DFT results

| formula | symmetry | system | theory | remark | highest-frequency Γ mode without LO–TO splitting [cm-1] |
|---|---|---|---|---|---|
| molybdenum carbide Mo₂C | Pbcn | at 2.5 GPa | CHGNet 0.3.0 (machine-learned potential) | without LO-TO splitting | 538 |
| lithium nickel phosphide LiNiP | Pnma | - | PET-OMat-S (machine-learned potential) | without LO-TO splitting | 409 |
| antiperovskite Ca3SnO | Pm-3m | +6.75% shear strain between [001] and [110] | DFT-r2SCAN | without LO-TO splitting | 310 |
| cubic Li₃Bi | - | under uniaxial strain of -0.75% in the [111] direction | DFT-PBEsol | without LO-TO splitting | 332 |